Calculated properties

With DFT-r2SCAN, we obtain for the Ti-V-Au compound TiV5Au2 (space group P-4m2, tetragonal) a permittivity at 633 nm (ε1) of -3.1 and a permittivity at 633 nm (ε2) of 30. With r2SCAN+rVV10, we obtain for Au2Se3 (space group C2/c) a volume of 25 Å³/atom. Calculations on EuZn2P2 (europium zinc phosphide) (space group P-3m1, trigonal) with DFT-r2SCAN yield a nearest neighbours (Zn–P) of 2.44 Å and a nearest neighbours (Eu–P) of 2.99 Å. With DFT-r2SCAN, we obtain for La3Zn3SbSi2O14 (space group P321, trigonal) an electron density of states mass of 0.56 m_e, an effective density of conduction states at 300 K of 1.1e+19 per cm³, a distance to the next conduction band of 0.89 eV, a hole mass of 4.7 m_e, a hole density of states mass of 7.2 m_e and an effective density of valence states at 300 K of 4.9e+20 per cm³. Calculations on Ta5Ge3 (tantalum germanide) (space group P63/mcm, hexagonal) with DFT-r2SCAN yield a volume of 17 Å³/atom. Calculations on the Ba-Cu-Ag compound Ba8CuAg2 (space group C2/m, monoclinic) with DFT-r2SCAN yield a calculated band gap of 0.0 eV. Calculations on C29H33BNO2P (space group P1, triclinic) with r2SCAN+rVV10 yield a nearest neighbours (H–O) of 0.97 Å, a nearest neighbours (C–H) of 1.08 Å, a nearest neighbours (H–B) of 1.21 Å, a nearest neighbours (C–O) of 1.35 Å, a nearest neighbours (C–C) of 1.38 Å and a nearest neighbours (C–N) of 1.46 Å. With DFT-r2SCAN, we obtain for Ca2PF (space group Pmmn, orthorhombic) a nearest neighbours (Ca–F) of 2.31 Å and a nearest neighbours (Ca–P) of 2.88 Å.